Calculated properties

Task: estimate the PBEsol+DMFT result for intermetallic WMo2Cr (space group F-43m).
Answer: maximum dynamically screened moment of a d shell in the paramagnetic state 0.195 μ_B, max. instantaneous d moment 1.950 μ_B and QP mass enhancement 1.166

Task: estimate the DD-r2SCANH+SOC result for a Te_Se center (site 2 of 4) in Hf4ZrS6Se4 (space group P3m1) (1/12 substitution).
Answer: calculated max. energy gap near EF 0.861 eV and calculated gap between the highest occupied and lowest unoccupied levels 0.861 eV

Task: estimate the DFT (PBEsol) result for a neutral Si vacancy (4-fold site) in Ca2Pt4SnSi3 (space group P-4m2) (30-atom cell, from the pure elements).
Answer: formation energy E_f 0.78 eV

Q: What does r2SCAN meta-GGA give for intermetallic MgLa3Al2(110) surface (space group P4/mmm) (film thickness 7.9 Å)?
A: The density of states within about 0.2 eV of the Fermi energy is 1.055 states/eV per atom.

Task: estimate the HSE12 result for monazite-type CaSO4.
Answer: calculated max. energy gap near EF 8.681 eV and calculated gap between the highest occupied and lowest unoccupied levels 8.681 eV

Task: estimate the r2SCAN meta-GGA result for a neutral Zn vacancy in SrIrZnO5 (space group C2/c) (32-atom cell).
Answer: density of states within about 0.4 eV of the Fermi energy 0.288 states/eV per atom, spin polarization near the Fermi level 61.53 %, total spin magnetic moment of the cell 9.993 μ_B and largest local magnetic moment (spin contribution) 1.003 μ_B

Q: What does r2SCAN meta-GGA give for the (11-20) surface of Ti3CoS6 (space group R-3) (8.6 Å film) (remark: doubtful)?
A: The magnetization M is 0.11 μB per atom.

Task: estimate the HSE06 hybrid DFT result for HfZrSn2S8 (hafnium zirconium tin sulfide) (space group I-4m2).
Answer: unit cell dimension a 8.383 Å and lattice constant c 8.041 Å

When TiIr (phase not stated) is measured, the band gap is 0 eV (a metal, no gap).
Q: What does HSE12 give for TiIr (space group P4/mmm)?
A: The calculated E_gap is 0.00 eV.

Q: What does r2SCAN meta-GGA give for a Va_Li⁰ center in Li2VF6 (lithium vanadium fluoride) (space group P42/mnm) (36 atoms per supercell)?
A: The average outward displacement of the defect's nearest neighbors is 0.087 Å and the largest atomic shift in the host crystal is 0.160 Å.

Q: What does HSE06 hybrid DFT give for Ca2GeO4 (space group Fddd)?
A: The calculated E_gap is 5.40 eV.

Q: What does r2SCAN meta-GGA give for a (001)-oriented surface of HfB (hafnium boride) (space group Cmcm) (film thickness 9.6 Å)?
A: The mean NN distance is 2.129 Å, the film thickness (nucleus to nucleus) is 8.172 Å and the separation of the closest pair of atoms is 1.780 Å.

Q: What does DFT (PBEsol) give for a Zr_Sc⁰ center (site 1 of 2) in intermetallic Sc4ZrCu5 (space group P4/mmm) (40 atoms per supercell)?
A: The density of states within about 0.4 eV of the Fermi energy is 0.889 states/eV per atom.

Q: What does DD-PBE0 give for a neutral Sn interstitial in ZrSn2O6 (space group P-31m) (27-atom cell)?
A: The calculated max. energy gap near EF is 1.985 eV and the calculated gap between the highest occupied and lowest unoccupied levels is 1.933 eV.

Task: estimate the DFT (PBEsol) result for a neutral Sc vacancy in ScAgZn2 (space group F-43m) (32-atom cell, from the pure elements).
Answer: formation energy E_f 0.97 eV

Task: estimate the rVV10 result for a 2D form of VSe5 (vanadium selenide) (space group Cmcm) (2 monolayers) (remark: doubtful: the k-mesh, or the interpolation on it, may be too coarse).
Answer: density of states within about 0.2 eV of the Fermi energy 0.128 states/eV per atom

Q: What does HSE06 hybrid DFT give for FeBiO4 (space group I41md)?
A: The calculated E_gap is 0.00 eV.

Task: estimate the HSE06 hybrid DFT result for a neutral Al vacancy in YSc2AlN4 (space group Cmmm) (32-atom cell) (remark: doubtful: the run may have ended in a false, metastable or unconverged electronic or spin state).
Answer: calculated max. energy gap near EF 0.869 eV and calculated gap between the highest occupied and lowest unoccupied levels 0.000 eV

Task: estimate the PET-OMat-S (machine-learned potential) result for a B_i⁰ center in intermetallic MgNi4Zn (space group F-43m) (relative to the pure elements, supercell of 24 atoms).
Answer: formation energy E_f 0.64 eV

Q: What does DFT-LDA give for an In_Mg center in intermetallic MgTi2Sn (space group P4/mmm) (1/8 substitution) (remark: doubtful: it includes the strain energy of another functional's geometry)?
A: The substitution energy E_sub is -0.38 eV.

Q: What does r2SCAN meta-GGA give for V substituting for Sn in MgGa2SnN4 (space group I-42m) (1 in 4) (remark: doubtful)?
A: The total spin magnetic moment of the cell is 0.998 μ_B.

Task: estimate the r2SCAN meta-GGA result for a 2D form of Bi2Se2Te (remark: doubtful).
Answer: IP 5.68 eV

Task: estimate the DFT (PBEsol) result for a (100)-cut slab of CaSn4Se6 (calcium tin selenide) (thickness t ≈ 9 Å (ordered-cell indices)).
Answer: work function φ 4.86 eV

Q: What does rVV10 give for a 2D form of RhPoAt (space group C2/m) (2 monolayers)?
A: The IP is 4.53 eV.